Simulation summary

With transition-state theory on r2SCAN+rVV10, we obtain for the reaction Si-O + H2O → Si-OH + H-O of one molecule with one Si-O bond in Si₄O₅N₂ glass (local geometry of one 1.67 Å bond selected for low product-state energy: target Si linked to 3 O and 1 N, outgoing O to 2 Si with a bridging angle of 91°) (remark: not checked against measurements; a learned potential made the glass; the highest of 3 saddles; rough, as the saddle's unstable mode wasn't resolved; no tunnelling or back reaction) a log10(A/s⁻¹) at 25 °C (ZPE term included in A) of 11.8, a log10 of the rate constant in s⁻¹ from the pre-reaction complex at 400 °C of 3.2, a log10(r/s⁻¹) for the per-bond rate r at 400 °C and an equilibrium gas pressure of 1 bar of 0.5, a log10(A/s⁻¹) at 400 °C (ZPE term included in A) of 11.6, a log10 of the rate constant in s⁻¹ from the pre-reaction complex at 900 °C of 6.7 and a log10(r/s⁻¹) for the per-bond rate r at 900 °C and an equilibrium gas pressure of 1 bar of 2.2.
With scalar-relativistic LDA, we obtain for an isolated pair of neutral Y and Hg atoms (lowest electronic state found, relative to the separate atoms) (remark: not checked against measurements) an interaction energy at a separation of 1.4 Å of 48.50 eV, an interaction energy at a separation of 1.5 Å of 32.70 eV, an interaction energy at a separation of 1.6 Å of 22.15 eV, an interaction energy at a separation of 1.8 Å of 10.13 eV, an interaction energy at a separation of 2 Å of 4.416 eV and an interaction energy at a separation of 2.2 Å of 1.683 eV.
Calculations on an O atom (bonded to 1 In, 1 Ga and 2 Zn; 3.08 Å from the defect) at an O vacancy (charge 0; the missing O was bonded to 2 In, 1 Ga and 1 Zn; nearest metals In at 1.8 Å, Zn at 1.9 Å, Ga at 2.2 Å, In at 2.7 Å and Zn at 3.2 Å) in InGaZnO₄ in the amorphous phase with LAK on r2SCAN geometries (remark: such values missed their lab check; a learned potential made the glass; the sign means little, as η is near 1) yield a ¹⁷O quadrupolar coupling constant C_Q of -2.09 MHz.
Calculations on interstitial O₂ in an amorphous In–Ga–Zn oxide with atomic ratio In:Ga:Zn = 1:1:2 (adjacent to a void, where the charge 0 state is a triplet O₂ molecule with no metal bound to either O) with hybrid DFT (HSE06) (remark: a learned potential made the glass; not checked against measurements, and a related check on crystals missed; one site in one model) yield an effective U parameter (correlation energy) of 0.50 eV.
Calculations on an unsupported 6-cation-layer (010) slab cleaved from ferroelectric o-Hf₀.₅Zr₀.₅O₂ (Pca21) (polar axis: c, ordering: alternate Hf/Zr planes, surface substitution: O → 2 F, count on each face: 1 per 27 Å² cell) with r2SCAN+rVV10 (remark: not checked against measurements) yield a mean bond distance from surface O to its 4 nearest-neighbor cations of 2.20 angstrom and an average Bader charge on surface O atoms bonded to 4 cations of -1.36 e.
Calculations on a Zn atom (neighbours O at 1.90, 1.92 and 1.96 Å; H at 1.89 Å; nearest metal Ga at 2.95 Å; 1.89 Å from the defect) at an O vacancy holding one H (charge 0; as H on metal; the missing O was bonded to 2 In, 1 Ga and 1 Zn; nearest metals In at 1.9 Å, Zn at 2.0 Å, Ga at 2.6 Å, In at 2.6 Å and Zn at 3.0 Å) in amorphous 1:3:6 indium-gallium-zinc oxide with LAK on r2SCAN geometries (remark: a learned potential made the glass; this form is never the stable one in HSE06) yield a l = 0 component of the spin population in the atom's PAW augmentation sphere of 0.002 electrons, a l = 1 projected spin population in the atom's PAW augmentation sphere of 0.003 electrons and a d component of the site-projected spin magnetisation (PAW sphere) of 0.003 electrons.
With RPBE//rev-vdW-DF2, we obtain for the reaction AlH(hfac)* → AlH* + hfac* on Rh(111) (hfac: hexafluoroacetylacetonate) (remark: this method puts whole depositions too far uphill) an energy of reaction with all species adsorbed separately of 1.38 eV.
Calculations on the gas-phase dissociation SiH2(py) → SiH(py) + H (py: pyridine) with r2SCAN-D4//ωB97X-D3(BJ) (remark: not checked against measurements) yield a bond dissociation energy at 0 K of 2.86 eV.
With LAK on r2SCAN geometries, we obtain for an O atom (bonded to 2 Ga and 2 Zn; 3.24 Å from the defect) at an O vacancy (charge +2; the missing O was bonded to 1 In, 1 Ga and 2 Zn; nearest metals Ga at 2.0 Å, Zn at 2.1 Å, Zn at 2.6 Å, In at 2.7 Å and Zn at 3.2 Å) in amorphous In-Ga-Zn oxide (In:Ga:Zn = 1:1:4) (remark: such values missed their lab check; a learned potential made the glass; includes a lasting rearrangement of the glass) a ¹⁷O quadrupolar coupling constant C_Q of 2.75 MHz.
With optB88-vdW//PBE0-D3(BJ), we obtain for the gas-phase reaction Cu(hfac)2 → Cu(CF3C(O)CHCO)(hfac) + CF3 (hfac: hexafluoroacetylacetonate) (remark: not checked against measurements) a ΔH_298K of reaction of 268.1 kJ/mol.
Calculations on the etch step (*O)SiF3 + PF3(g) → *OPF2 + SiF4(g) (PF3 breaking the last Si-O back bond; once the site has reacted with 2 HF) on a-SiO₂ surface with OH coverage of 4.1 nm⁻² (Si center with bond distances of 1.56, 1.57 and 1.57 Å to F and 1.60 Å to O before reaction, 1.60 Å bond cleaved, 1.45 nm² simulation cell) with r2SCAN+rVV10 (remark: one patch of a glass that a learned potential made; one site of one small amorphous model; the surface is metastable, as it has a lower form; so low a frequency is only rough) yield a lower bound on the imaginary frequency of the transition state of 173 cm^-1.
Calculations on an O atom (bonded to 2 Ga and 1 Zn; 3.57 Å from the defect) at an O vacancy holding two H (charge 0; as two H on metals; the missing O was bonded to 2 Ga and 2 Zn; nearest metals Zn at 1.8 Å, Ga at 2.0 Å, Ga at 2.1 Å, Zn at 2.3 Å and Ga at 3.3 Å) in amorphous Ga-Zn-O with Ga:Zn = 5:1 with DFT (r2SCAN) (remark: not checked against measurements; a learned potential made the glass; with the core hole its sign may differ) yield an initial-state O 1s binding energy relative to the average for oxygen in the defect-free film of -0.47 eV and an initial-state O 1s core-level shift (CLS) from the same atom's binding energy in the pristine structure of -0.14 eV.
With r2SCAN+rVV10//rev-vdW-DF2, we obtain for a CH₂CHCH₂ overlayer on the Si-terminated (011) face of IrSi (b < a < c axis setting) (cell cross-section 1.57 nm^2) (remark: not checked against measurements; at best metastable in rev-vdW-DF2; a forced packing, past saturation) an E_form per adsorbate (mean, 8.3 nm⁻², reference states CH₄(g), H₂(g)) of 3.54 eV.
Calculations on an ordered monolayer of the carboxylic acid C13H23F3O2 (R-COOH → RCOO* + ½ H2, R = 12,12,12-trifluorododecyl) on bare (110)-oriented molybdenum surface with rev-vdW-DF2 (remark: not checked against measurements; a small difference, which magnifies errors; at one density or more, a carboxylate has bent over, and binds through its carbon too) yield a ΔE_rxn per additional molecule for a coverage change from 3.58 to 4.09 nm⁻² (exothermic if negative) of -2.7 eV and a ΔE_rxn per additional molecule for a coverage change from 4.09 to 4.77 nm⁻² (exothermic if negative) of -2.9 eV.
With hybrid DFT (HSE06), we obtain for N on O's site in amorphous In-Zn oxide (In:Zn = 2:1) (remark: a learned potential made the glass; not checked against measurements, and a related check on crystals missed; a single hole may be bound too weakly) a σ[ε(+1/0)], site-to-site of 0.47 eV, a σ[ε(0/-1)], site-to-site of 0.29 eV, a std. dev. among sites of the +1/0 transition energy level w.r.t. the VBM of 0.45 eV and a std. dev. among sites of the 0/-1 transition energy level w.r.t. the VBM of 0.29 eV.
With HSE06 (relaxed in HSE06), we obtain for interstitial O in amorphous In-Ga-O with an In/Ga atomic ratio of 1/1 (at a site where it rests at charge 0 as a peroxide ion, with O bonded to Ga at 1.92 Å, Ga at 2.08 Å, In at 2.56 Å, and O bonded to Ga at 2.07 Å, In at 2.12 Å) (remark: a learned potential made the glass; not checked against measurements, and a related check on crystals missed; one site in one model) a (0/−) charge transition level below the CBM of 0.59 eV, a (−/2−) charge transition level below the CBM of 0.89 eV, a (0/2−) charge transition level above the VBM of 2.16 eV, a (0/−) charge transition level above the VBM of 2.31 eV and a (−/2−) charge transition level above the VBM of 2.01 eV.
Calculations on a free-standing (011) film of 8 cation layers cut from monoclinic (P21/c) ZrO2 (1×2 cell, bare) with r2SCAN on r2SCAN+rVV10 geometries (remark: not checked against measurements) yield a surface energy per unit area (mean of both faces) of 1.59 J/m^2, an energy with respect to the bulk monoclinic (P21/c) phase of 470.1 meV per cation and an abs(E_vac(top face) − E_vac(bottom face)) of 0.00 eV.
Calculations on an O atom (bonded to 4 Zn at 1.88 to 1.99 Å) in amorphous In-Zn-O with In:Zn = 1:1 (defect-free, melt-quenched sample 3) with r2SCAN with semicore states (remark: such values missed their lab check; a learned potential made the glass) yield a ¹⁷O quadrupolar coupling constant C_Q of 1.63 MHz.
Calculations on the aqueous oxidation of the Si-Si bond of Si(OH)3-SiH3 (a cluster model of silicon) by peracetic acid with HF (3 more explicit waters, c(etchant) = 1 mol/L, etchant preassembled, oxidation in multiple steps) with LC-ωPBE-D3(BJ)/SMD//B3LYP-D4 (remark: this method missed its lab check) yield a G(reactant complex) − G(separated reactants) at 25 °C of 13.5 kJ/mol, a G_rel of the 1st TS (Si–O formation with 2-fold H transfer, 25 °C, separated reactants as reference) of 67.3 kJ/mol, a ΔG(INT) vs. separated reactants (adduct, 25 °C) of 64.8 kJ/mol, a free energy of the second transition state (Si–O bond forming, Si–Si and O–O bonds breaking, hydrogen transfer) with respect to the isolated reactants at 25 °C of 93.3 kJ/mol and a G_rel of the product complex (25 °C, reference: infinitely separated reactants) of -530.8 kJ/mol.
With HSE06 on r2SCAN geometries, we obtain for an O atom (bonded to 4 Zn; 2.66 Å from the defect) at interstitial H (charge -1; as H on metal; nearest metals Zn at 1.7 Å, In at 1.9 Å, Zn at 2.6 Å, Zn at 2.8 Å and Zn at 3.2 Å) in amorphous In-Zn-O with In:Zn = 1:3 (remark: such values missed their lab check; a learned potential made the glass; usually not the lowest form at this charge) a ¹⁷O quadrupolar coupling constant C_Q of 3.38 MHz.
Calculations on Cu migration by the vacancy mechanism in Ti3SiC2 (P63/mmc) (on Si's site, paired with a vacancy of Si) with PBEsol on r2SCAN geometries (remark: the same calculation in r2SCAN missed its lab check) yield an Ea for diffusion at constant cv of 0.86 eV.
Calculations on the addition CrO₂Cl₂(g) + NH₃(g) → CrO(NH₂)(OH)Cl₂(g) with CCSD(T)//ωB97X-D3(BJ) (remark: not checked against measurements; a large T1 diagnostic) yield a Δ‡H at 298 K (singlet PES, referenced to separated reactants) of 144.3 kJ/mol.
With CCSD(T)//ωB97X-D3(BJ), we obtain for the gas-phase dissociation iPrNH2 → NHiPr + H (parent molecule: isopropylamine) (remark: not checked against measurements) a bond dissociation energy at 0 K of 4.26 eV.
With HSE06 on r2SCAN geometries, we obtain for a Ge vacancy in the core of a perfect screw dislocation in Ge (Fd3̄m) (Burgers vector 1/2⟨110⟩, line along ⟨110⟩, core structure: glide set, reconstructed with a double period, one defect per 16.1 Å of line) (remark: the same calculation in r2SCAN missed its lab check in Si; an electronic state is unsure; the clean core has a lower form) a binding energy to the dislocation, positive if they attract, Fermi level 48% of the way up the gap, charge 0 at the core and -2 in the bulk of 1.90 eV, a binding energy to the dislocation in charge state 0 (positive = attractive) of 2.07 eV and a binding energy to the dislocation in charge state -2 (positive = attractive) of 1.74 eV.